Simulation summary

* NdAlO₃ perovskite, R3̄c, cell relaxed at zero pressure, pseudocubic frame with a ≤ b ≤ c: PBEsol on r2SCAN+rVV10 geometries (remark: not checked against measurements; functionals give different space groups) average neodymium Born charge along a 4.24 e, average Born effective charge of Nd along the b axis 4.25 e, mean neodymium Born dynamical charge along c 4.25 e, average aluminum Born charge along a 2.92 e, average Born effective charge of Al along the b axis 2.92 e, mean aluminum Born dynamical charge along c 2.92 e